Calculations on a substrate-free ZrO2 film with a thickness of 8 cation layers, cut parallel to the (011) plane of the polar Pca21 crystal (polar axis c, with 4 H2O taken up on each face and 1 × (H⁺ taken off on the positive face and H⁺ added on the negative face) per 38 Å² cell) with PBEsol on r²SCAN+rVV10 geometries (remark: not checked against measurements; some molecules are loosely bound and turn easily; sensitive to the arrangement of H) yield a vacuum level step across the film (positive-polarization side minus negative-polarization side) of 1.22 eV.
Calculations on a free-standing (101) film of 8 cation layers cut from polar orthorhombic (Pca21) Hf0.5Zr0.5O2 (polar axis c, Hf and Zr in alternate planes, with 3 × (O replaced by 2 F) on each face per 37 Å² cell) with r²SCAN on r²SCAN+rVV10 geometries (remark: not checked against measurements; it may have no barrier to the lower form; only metastable) yield a vacuum level step across the film (positive-polarization side minus negative-polarization side) of -1.36 eV.